| Compound | Symmetry | System | Functional | Remark | Result |
|---|---|---|---|---|---|
| amorphous indium gallium zinc oxide with an atomic ratio of In:Ga:Zn = 2:1:2 | - | O atom (bonded to 2 Ga and 1 Zn; 2.59 Å from the defect) at interstitial H (charge -1; as H on metal; nearest metals Zn at 1.6 Å, In at 2.1 Å, Zn at 2.5 Å, Ga at 2.5 Å and Zn at 3.2 Å) | LAK on r2SCAN geometries | such values missed their lab check; a learned potential made the glass; usually not the lowest form at this charge; includes a lasting rearrangement of the glass | quadrupole coupling C_Q of ¹⁷O 5.36 MHz |
| an isolated pair of neutral Se and Ir atoms | - | lowest electronic state found, spin-unrestricted | scalar-relativistic r2SCAN | - | expectation value of S² (0.35 Å apart) 0.79; expectation value of S² (0.4 Å apart) 0.77; expectation value of S² (0.45 Å apart) 0.77; expectation value of S² (0.5 Å apart) 0.76; expectation value of S² (0.6 Å apart) 0.76; expectation value of S² (0.7 Å apart) 0.76 |
| reaction Mo((CH3)3CN)2(CH3NCH2)(N(CH3)2)* → Mo((CH3)3CN)2(N(CH3)2)* + CH3NCH2* on Mo(321) | - | - | optB88-vdW//rev-vdW-DF2 | the same calculation in rev-vdW-DF2 missed its lab check | activation barrier from the adsorbed reactant 0.49 eV |
| gaseous MoCl3(PMe3)⁺ | - | triplet, cation of: trichloro(trimethylphosphine)molybdenum | ωB97X-D3(BJ) | - | zero-point energy 3.271 eV |
| the gas-phase dissociation InMe2(SMe) → InMe(SMe) + CH3 | - | - | ωB97M-V//ωB97X-D3(BJ) | not checked against measurements | bond dissociation energy at 0 K 2.71 eV |
| (10-10) surface of AlN with one NH₂ group bound to each outermost aluminum atom and one hydrogen atom to each outermost nitrogen atom | - | O atom (in C4H10AlO; bonded to C and Al; accepting 2 H bonds from N) of the adsorbed product of the step N-H* + AlMe2(OiPr) → N-AlMe(OiPr)* + CH4, 1.08 nm⁻² coverage | HSE06 ΔSCF on r2SCAN+rVV10 geometries | its lab check passed, but had no case like this; the product may have lower forms | core-level O 1s binding energy (from the vacuum level of the adsorbate-free surface, calibrated to one measured line) 535.27 eV |
| polar orthorhombic (Pca21) HfO2 with Pb on 9.38% of the cation sites and compensating vacancies on 4.69% of the O sites | - | stress-free, one quasi-random Hf29Pb3O61 cell | HSE06 | - | mean static permittivity (at fixed strain) 23.3; static permittivity along the long axis a (at fixed strain) 20.9; static permittivity along b (at fixed strain) 22.8; static permittivity along the polar axis c (at fixed strain) 26.3 |
| an interstitial O2 molecule in amorphous In-Ga oxide (In:Ga = 1:2) | - | at a site beside a void where it rests at charge 0 as a triplet O2 molecule, with O bonded to In at 2.61 Å, and O bonded to no metal | r2SCAN | a learned potential made the glass; not checked against measurements, and a related check on crystals missed; one site in one model | transition level below conduction band (0/-2) 0.44 eV; transition level below conduction band (0/-1) 0.56 eV; transition level below conduction band (-1/-2) 0.33 eV |
| gas-phase ion-pair formation e⁻ + SiCl2(OMe) → SiCl(OMe)⁺ + Cl⁻ + e⁻ | - | - | B2GP-PLYP-D3(BJ)//ωB97X-D3(BJ) | not checked against measurements | thermochemical threshold energy at 0 K 8.19 eV |
| Ta(CH3C(CH2)(CH3)N) adsorbed on N-terminated ε-TaN(10-11) | - | - | rev-vdW-DF2 | this method missed its lab check | formation energy (against Ta(s), CH4(g), NH3(g) and H2(g)) 1.89 eV |
| Gd-substituted polar orthorhombic HfO₂ with Gd on 12.5% of cation sites and 3.12% of the O sites vacant to compensate it | - | coherently strained (111) film, -2% biaxial, disorder represented by one Hf₂₈Gd₄O₆₂ quasirandom cell, single ferroelectric domain, 1-axis long, 3-axis parallel to the fluorite-referenced polarization | r2SCAN | not checked against measurements | elastic constant C44 82 GPa; elastic constant C55 74 GPa; elastic constant C66 107 GPa |
| free-standing (010) slab of polar orthorhombic (Pca21) ZrO₂ with 6 cation layers | - | polar axis [001], H₂O-covered surfaces (4 H₂O/27 Å² each) | r2SCAN+rVV10 | not checked against measurements | energy relative to the bulk monoclinic (P21/c) phase and free H2O at 0 K -234.9 meV per cation; energy of the crystal that it was cut from relative to the bulk monoclinic (P21/c) phase 34.8 meV per cation |
| the reaction TiCl4* + SiI3* → TiCl3* + SiClI3* on Si-terminated C49-TiSi2(021) (axes a < c < b) | - | - | optB88-vdW//rev-vdW-DF2 | this method puts whole depositions too far uphill; the surface itself rearranges; an adsorbate has partly split | reaction energy (each species adsorbed separately) 0.11 eV |
| bare rutile SnO2(110) | - | recoil ejection of O from the surface, oxygen at the very top of the slab, attached through 2 O–Sn bonds, recoiling perpendicularly outward, 0 K, 1.29 nm² cell | r2SCAN molecular dynamics | not checked against measurements; not converged with the k-mesh; from the kinematics of one elastic head-on hit from behind, so not a sputtering threshold | minimum He ion energy to give the threshold recoil 9.23 eV; minimum Ne ion energy to give the threshold recoil 5.99 eV; minimum Ar ion energy to give the threshold recoil 7.24 eV; minimum Kr ion energy to give the threshold recoil 11.0 eV; minimum Xe ion energy to give the threshold recoil 15.3 eV; minimum electron energy to give the threshold recoil 41.4 keV |
| Ni5Al3 | Cmmm | Al vacancy, with the a axis shorter than b | PBEsol | the same calculation in r2SCAN missed its lab check on diffusion in compounds | migration barrier (along b) 2.14 eV; activation energy of diffusion, formation plus migration (along b, stoichiometric crystal at 300 °C) 3.66 eV; migration barrier (along c) 1.36 eV; activation energy of diffusion, formation plus migration (along c, stoichiometric crystal at 300 °C) 2.88 eV |
| amorphous Ta₂O₅ surface bearing 4.7 OH groups per nm² | - | tetrakis(dimethylamido)hafnium adsorbed, slab cell with a surface area of 1.27 nm² | optB88-vdW//r2SCAN+rVV10 | not checked against measurements; one patch of a glass that a learned potential made; the slab has a lower form | molecular adsorption energy (negative if bound) -2.18 eV |
| WSi₂ (tungsten silicide) | I4/mmm, no. 139 | C11b phase, under uniaxial compressive stress along [110] | PBEsol | not checked against measurements; in r2SCAN an instability sets in before the peak | ideal compressive strength (first peak of the true stress) 94.9 GPa; engineering compressive strain at the peak stress 17.1 % |
| TiN(111) ending in a complete oxygen layer at the would-be nitrogen sites, with every third O atom bonded to H | - | reaction C5H13O2Si* + H* → C3H8 + C2H6O2Si* at a full inhibitor layer of trimethoxy(propyl)silane (bound by Si(nPr)(OMe)3 + H* → SiC5H13O2* + CH4O; 1.8 per nm²), slab cell with a surface area of 1.62 nm² | optB88-vdW//r2SCAN+rVV10 | r2SCAN+rVV10 missed its lab check on layers' densities and losses | reaction energy (to the separated products) 0.64 eV |
| Pd (palladium) | Fm-3m, no. 225 | pure shear stress on the (111) plane in the [1-10] direction | RPBE | the same calculation in r2SCAN missed its lab check | ideal shear strength (first peak of the true stress) 2.00 GPa |
| a-InGaZnO₄ at a low density of 5.24 g/cm³ | - | O atom (bonded to 1 In, 1 Ga and 1 Zn; 3.69 Å from the defect) at interstitial H (charge -1; as H on metal; nearest metals In at 1.8 Å, In at 2.9 Å, Zn at 3.3 Å, In at 3.4 Å and Zn at 3.5 Å) | r2SCAN | not checked against measurements; a learned potential made the glass; usually not the lowest form at this charge; without the cell's charged background, about 0.2 eV higher per unit of positive charge; with the core hole its sign may differ | initial-state O 1s binding-energy shift (relative to its element's mean in the defect-free film) -0.51 eV; initial-state O 1s binding-energy shift (relative to the same atom without the defect) -0.05 eV |
| Al₂SiO₅ with an amorphous structure | - | reaction Al-O + HF → Al-F + H-O of one molecule with one Al-O bond, before the molecule approaches the Al of one AlO4 unit, at a typical 1.8 Å bond whose leaving O is shared by 3 Al at 123° and 127° to it | r2SCAN+rVV10 | a learned potential made the glass | Bader charge of the attacked Al 2.50 e; Bader charge of the leaving O -1.66 e |
| gas-phase DEA channel GaCl₂(OH) + e⁻ → GaCl₂⁻ + OH | - | - | PBE0-D3(BJ)//ωB97X-D3(BJ) | not checked against measurements | thermochemical threshold energy at 0 K 1.08 eV |
| 4H-carborundum | - | substitutional As on the Si site, 4H polytype, charge +1, on the Si site with 4 C at 1.88 to 1.89 Å, atom: Si with 4 C at 1.87 to 1.90 Å, 3.1 Å from the defect | HSE06 ΔSCF on r2SCAN geometries | such values missed their lab check; the frozen core may make Si's shifts 10 to 20% too large | core-level Si 2p binding-energy shift (relative to the same site in the perfect crystal) 0.46 eV; core-level Si 2p binding-energy shift (relative to the mean over Si's sites in the perfect crystal) 0.44 eV |
| isolated Se⁰–Zr⁰ atom pair | - | lowest-energy state found, zero impact parameter, as a function of c.m. collision energy | scalar-relativistic MP2 | not checked against measurements; less sure, as one determinant describes the pair poorly | distance of closest approach (at 100 eV) 1.125 Å |